## ZrO2 in the tetragonal P42/nmc phase with 6.25% yttrium and 6.25% niobium substitution on the cation sublattice, Zr28Y2Nb2O64 SQS supercell, one configuration, matched to the polar phase's (001) plane at 0% biaxial strain, own lowest-energy orientation
r2SCAN+rVV10 results
mean Bader charge of Y: 2.26 e
mean Bader charge of Zr: 2.69 e
mean Bader charge of Nb: 2.84 e
mean Bader charge of O: -1.34 e

## gaseous Zr(tBu)Cl3, name: (tert-butyl)trichlorozirconium
binary-encounter-Bethe (BEB) theory on Hartree-Fock orbitals with an ωB97M-V threshold results
remark: not checked against measurements; Hartree-Fock's electronic state may differ from DFT's
electron-impact ionization rate coefficient (Maxwellian electrons, kT = 2 eV): 4.1e-16 m³/s
electron-impact ionization rate coefficient (Maxwellian electrons, kT = 3 eV): 3.7e-15 m³/s
electron-impact ionization rate coefficient (Maxwellian electrons, kT = 5 eV): 2.7e-14 m³/s
electron-impact ionization rate coefficient (Maxwellian electrons, kT = 10 eV): 1.5e-13 m³/s

## gas-phase reaction P(vinyl)Cl2 → PCl2 + vinyl
a collision-limit estimate on PBE0-D3(BJ) results
remark: not checked against measurements
log10 of an upper bound on the high-pressure rate constant in s⁻¹ (200 °C): -15.9
log10 of an upper bound on the high-pressure rate constant in s⁻¹ (300 °C): -9.8
log10 of an upper bound on the high-pressure rate constant in s⁻¹ (400 °C): -5.5

## ZrO2:Sr (Pca2₁, 3.12% cation-site substitution, 1.56% of O sites vacant for charge balance), (111) film, -2% biaxial strain, Zr31SrO63 SQS cell, homogeneous polarization switching via the tetragonal phase
DFT-r2SCAN results
remark: the same calculation in r2SCAN+rVV10 missed its lab check; real films switch at far lower fields
intrinsic coercive field from the path's steepest slope (forward): 8.4 MV/cm
intrinsic coercive field from the path's steepest slope (backward): 7.6 MV/cm

## β-silicon nitride, complex formed by a C dopant on a Si site and a C dopant on a Si site, charge +1, spin 1/2, about Cs symmetry, nucleus: N with 1 C at 1.53 Å and 2 Si at 1.76 to 1.77 Å, 2.41 Å from the atom with the most spin, mean of 2 alike
DFT-HSE06 results
isotropic ¹⁴N hyperfine coupling a: 10.4 MHz
axial ¹⁴N hyperfine coupling b (A∥ = a + 2b): 2.26 MHz
net spin on the atom (in its Voronoi cell): 0.036 electrons
net s spin on the atom (in its PAW sphere): 0.004 electrons
net p spin on the atom (in its PAW sphere): 0.026 electrons

## gaseous SiMe(NCO), name: (isocyanato)(methyl)silicon
ωB97M-V//ωB97X-D3(BJ) results
ground-state spin multiplicity: 1

## an O vacancy with added 2 H near the interface of amorphous Al2O3 on amorphous InGaZn4O7, 6.4 Å into the amorphous InGaZn4O7 from interface 1
DFT-HSE06 results
remark: one site in one model; not checked against measurements
binding energy (positive if bound) relative to 2 free H atoms (charge +1 before and after): 4.97 eV
binding energy (positive if bound) relative to 2 free H atoms (charge 0 before and after): 4.91 eV

## dissociative electron ionisation of an isolated MoCl2I molecule giving neutral MoCl2, I⁺ and 2 outgoing electrons
ωB97M-V//ωB97X-D3(BJ) results
remark: not checked against measurements; includes a large, rough spin-orbit shift
thermochemical threshold energy at 0 K: 12.82 eV

## gas-phase ion-pair formation e⁻ + NMe2 → MeN=CH2⁺ + H⁻ + e⁻, parent molecule: dimethylaminyl radical
CCSD(T)//ωB97X-D3(BJ) results
remark: not checked against measurements
thermochemical threshold energy at 0 K: 9.77 eV

## F on O's site in amorphous In-Zn oxide (In:Zn = 5:1), at an O site originally bonded to Zn at 1.87 Å, Zn at 1.91 Å, In at 2.03 Å
DFT-HSE06 results
remark: a learned potential made the glass; not checked against measurements; one site in one model; includes a lasting rearrangement of the glass
transition level below conduction band (+1/-1): -1.45 eV

## bare W(110), reaction HfCp(NMe2)3 → Hf(C5H5)(NMe2)2* + NMe2* (HfCp(NMe2)3 = (cyclopentadienyl)tris(dimethylamido)hafnium) at a full inhibitor layer of bis(dimethylamino)dimethylsilane (bound by SiMe2(NMe2)2 → SiC4H12N* + C2H6N*; 1.3 per nm²), 1.48 nm² cell, gas at 10 Pa
transition-state theory on r2SCAN+rVV10 results
remark: not checked against measurements; an unconfirmed saddle; the inhibitors move aside, over an unknown barrier; the product can fall back, so it assumes a further step that takes 1 s; with estimated vibrations
log10 of the net rate per site in s⁻¹, ignoring competing reactions (150 °C): -32.5
log10 of the net rate per site in s⁻¹, ignoring competing reactions (250 °C): -30.1
log10 of the net rate per site in s⁻¹, ignoring competing reactions (350 °C): -28.4

## amorphous InGaZnO_x (In/Ga/Zn molar ratio 4/2/3), O atom (neighbours Zn at 1.87 Å (which has 3 O), In at 2.08 Å (4 O), In at 2.17 Å (6 O); 2.66 Å from the defect) at an O vacancy (charge +1; the missing O was bonded to 2 In and 2 Zn; nearest metals In at 1.9 Å, Zn at 2.2 Å, In at 2.3 Å, Zn at 2.6 Å and In at 3.4 Å)
LAK on r2SCAN geometries results
remark: not checked against measurements; a learned potential made the glass; this form is never the stable one in HSE06
isotropic ¹⁷O hyperfine coupling: -43.0 MHz
principal ¹⁷O hyperfine value (smallest in size): -31.9 MHz
principal ¹⁷O hyperfine value (middle in size): -32.1 MHz
principal ¹⁷O hyperfine value (largest in size): -65.1 MHz